Simulation summary

formula & symmetry & system & functional & remark & result \\
\hline
α-quartz silica & P3$_2$21 & vacancy–F complex ($\mathrm{V_{O}}$–$\mathrm{F_{O}}$), charge state -1 & r2SCAN & such values missed their lab check; the frozen core may make Si's shifts 10 to 20% too large & initial-state Si 2p core-level shift ΔE$_B$ with respect to the perfect crystal for the atom at 1.4 Å from the defect centre -1.47 eV; initial-state Si 2p core-level shift ΔE$_B$ with respect to the perfect crystal for the atom at 1.7 Å from the defect centre -1.58 eV; initial-state Si 2p core-level shift ΔE$_B$ with respect to the perfect crystal for the atom at 2.9 Å from the defect centre -0.92 eV; initial-state ΔE$_B$(Si 2p), defective minus perfect crystal, for a single atom 3.8 Å from the defect centre (lower signed value of 2 site types there) -1.13 eV; initial-state ΔE$_B$(Si 2p) w.r.t. perfect crystal (one atom at r = 3.8 Å from defect center, higher-valued of 2 site types at this r) -0.84 eV \\
c-silicon & - & Ge–B complex ($\mathrm{Ge_{Si}}$–$\mathrm{B_{Si}}$), charge state -1 & r2SCAN & such values missed their lab check; one k-point can split like atoms by about 0.3 eV; the frozen core may make Si's shifts 10 to 20% too large & Si 2p binding-energy shift from the defect-free crystal in the initial-state approximation (average of 3 atoms 2.6 Å from the defect center) -0.35 eV; Si 2p binding-energy shift from the defect-free crystal in the initial-state approximation (average of 3 atoms 3.0 Å from the defect center) -0.29 eV; Si 2p binding-energy shift from the defect-free crystal in the initial-state approximation (average of 5 atoms 3.9 Å from the defect center) -0.31 eV; Si 2p binding-energy shift from the defect-free crystal in the initial-state approximation (average of 3 atoms 4.6 Å from the defect center) -0.32 eV \\
beta-silicon nitride & P6$_3$/m & S dopant on a N site, charge state +1, at the N site with 3 Si neighbors at 1.73 Å & r2SCAN & such values missed their lab check; the frozen core may make Si's shifts 10 to 20% too large & Si 2p binding-energy shift from the defect-free crystal in the initial-state approximation (average of 3 atoms 2.1 Å from the defect center) 0.77 eV; initial-state Si 2p core-level shift ΔE$_B$ with respect to the perfect crystal for the atom at 3.4 Å from the defect centre 0.58 eV \\
4H-SiC & P63mc & O on C's site next to P on Si's site, 4H polytype, charge +1, on the Si site with 4 C at 1.88 to 1.89 Å and the C site with 4 Si at 1.88 to 1.90 Å & r2SCAN & such values missed their lab check & Si 2p binding-energy shift from the defect-free crystal in the initial-state approximation (average of 2 atoms 3.3 Å from the defect center) 0.43 eV; C 1s binding-energy shift from the defect-free crystal in the initial-state approximation (average of 2 atoms 3.5 Å from the defect center) 0.40 eV; C 1s binding-energy shift from the defect-free crystal in the initial-state approximation (average of 2 atoms 3.7 Å from the defect center) 0.29 eV; Si 2p binding-energy shift from the defect-free crystal in the initial-state approximation (average of 2 atoms 4.2 Å from the defect center) 0.15 eV \\